Calculated properties

Task: estimate the DFT-r2SCAN result for orthorhombic Ti$_2$GaGeC (Pnma).
Answer: density 5.66 g/cm³, cohesive energy 5.42 eV/atom and states at Fermi level 0.329 per eV per atom

Q: What does DFT-r2SCAN give for monoclinic Li$_4$CdGe$_2$TeSe$_6$ (C2)?
A: The density is 4.19 g/cm³, the energy above competing phases is 8 meV/atom and the cohesive energy is 3.19 eV/atom.

Task: estimate the DFT-r2SCAN result for michenerite (BiPdTe).
Answer: density 9.68 g/cm³, energy above competing phases -29 meV/atom, cohesive energy 3.23 eV/atom and states at Fermi level 0.46 per eV per atom
Experiment gives it a density of 10 g/cm³ (michenerite).

Q: What does r2SCAN+rVV10 give for Ca2SnBr6 (R-3m)?
A: The density is 3.83 g/cm³, the energy above competing phases is 19 meV/atom and the cohesive energy is 3.66 eV/atom.

Task: estimate the DFT-r2SCAN result for tetragonal manganese iron silicide (Mn$_4$Fe$_4$Si$_7$) (I4/mmm).
Answer: density 5.74 g/cm³, energy above competing phases 116 meV/atom, cohesive energy 4.51 eV/atom and states at Fermi level 0.40 per eV per atom

Task: estimate the DFT-r2SCAN result for RbLiO (Pnma).
Answer: density 3.56 g/cm³, energy above competing phases 0 meV/atom and cohesive energy 3.24 eV/atom

Q: What does DFT-r2SCAN give for hexagonal Tb-Mg-Pd compound TbMgPd (P-62m)?
A: The density is 7.42 g/cm³, the energy above competing phases is -14 meV/atom and the states at Fermi level is 0.80 per eV per atom.

Task: estimate the DFT-r2SCAN result for Ni3Pt8Zn (P-3m1).
Answer: density 17.51 g/cm³, cohesive energy 5.28 eV/atom and states at Fermi level 0.506 per eV per atom

Q: What does DFT-r2SCAN give for Sc4Fe3Co (P4/nmm)?
A: The density is 5.00 g/cm³, the energy above competing phases is 192 meV/atom, the cohesive energy is 4.35 eV/atom and the states at Fermi level is 0.44 per eV per atom.

Q: What does r2SCAN+rVV10 give for rhombohedral BeAlO$_2$(OH) (R3m)?
A: The density is 3.20 g/cm³, the energy above competing phases is 27 meV/atom and the cohesive energy is 5.77 eV/atom.

Q: What does DFT-r2SCAN give for LiIr2Sn2Ge2 (R-3m)?
A: The density is 10.52 g/cm³, the energy above competing phases is 110 meV/atom, the cohesive energy is 4.54 eV/atom and the states at Fermi level is 0.22 per eV per atom.

Task: estimate the DFT-r2SCAN result for triclinic Ba$_2$Mo$_2$O$_4$(OH)F$_7$ (P1).
Answer: density 4.80 g/cm³, energy above competing phases 8 meV/atom and cohesive energy 5.15 eV/atom

Task: estimate the DFT-r2SCAN result for trigonal lithium magnesium molybdenum nitride (LiMgMo$_2$N$_4$) (P-3m1).
Answer: density 6.05 g/cm³, energy above competing phases 20 meV/atom, cohesive energy 5.10 eV/atom and states at Fermi level 0.23 per eV per atom

Q: What does r2SCAN+rVV10 give for rhombohedral Pd-Cu-Ag compound Pd$_2$CuAg (R-3m)?
A: The density is 11.04 g/cm³, the energy above competing phases is 28 meV/atom, the cohesive energy is 4.12 eV/atom and the states at Fermi level is 0.46 per eV per atom.

Task: estimate the DFT-r2SCAN result for rhombohedral hafnium zirconium nitride (HfZrN$_2$) (R-3m).
Answer: density 10.44 g/cm³, energy above competing phases 50 meV/atom, cohesive energy 7.33 eV/atom and states at Fermi level 0.31 per eV per atom

Task: estimate the r2SCAN+rVV10 result for monoclinic indium sulfide (InS) (Cm) (treated as non-magnetic).
Answer: density 4.53 g/cm³ and cohesive energy 3.49 eV/atom
When InS (Pnnm) is measured, the density is 5.18 g/cm³.